First-principles data

Formula; Symmetry; Case; Functional; Remark; Result
Cu2ZnSiSe2Te2; Fmm2; Sn substituting for Si, 1 in 4; sX-LDA; -; "computed widest gap near the Fermi level 0.574 eV; computed gap between filled and empty levels 0.574 eV"
BaIrAs2; -; (001)-oriented film, thickness: approx. 11 Å, indexing: ordered cell; r2SCAN; -; work function 3.28 eV
hexagonal V4AlC2P; P-6m2; -; SevenNet-l3i5 (machine-learned potential); -; bulk modulus 173 GPa
tetragonal Ba3Hf2O7; I4/mmm; Sr incorporated on the Ba sublattice (9-fold site), 1 in every 6 substituted; DD-PBE0; -; "computed widest gap near the Fermi level 5.642 eV; computed gap between filled and empty levels 5.642 eV"
(10-10) hexagonal Y2Zn6Ge3 surface; P-62m; 12.9 Å thick layer; r2SCAN+rVV10; -; work function 3.90 eV
tetragonal Mn3Au4; I4/mmm; -; PBEsol; not the ground state; "elastic constant C13 127.4 GPa; elastic constant C33 212.0 GPa; elastic constant C44 78.77 GPa; largest spin moment on one atom 3.853 μB; Poisson's ratio (Hill average) 0.374"
tetragonal ScAg4; I4/m; Pb incorporated on the Ag sublattice, x_Pb = 25%; HSE06; doubtful: the average over energy may be far from the value at the Fermi level itself, and can even change the other way; density of states within about 0.4 eV of the Fermi level 0.282 states/eV per atom
monoclinic Zr4IrPt7Ag4; C2/m; closely spaced dopants; r2SCAN; doubtful; interaction energy of the pair (negative for attraction) -0.004 eV
BaFeO6I; P312; (11-20) surface, 7.9 Å film; r2SCAN; not the ground state; ionization energy 6.15 eV
monoclinic LaMnOTe2; C2/m; I incorporated on the Te sublattice (3-fold site), 1 in every 12 substituted; PBEsol; not the ground state; "density of states within about 0.4 eV of the Fermi level 0.383 states/eV per atom; net spin moment of the cell 24.96 μB; largest spin moment on one atom 3.822 μB"
(101) tetragonal WAl surface; P4/nmm; 11.3 Å thick layer; r2SCAN; -; "mean distance to the nearest neighbour 2.635 Å; distance between the film's outermost nuclei 10.14 Å; shortest distance between two atoms 2.489 Å"
W2As3; C2/m; -; r2SCAN+SOC; -; density of states within about 0.4 eV of the Fermi level 0.345 states/eV per atom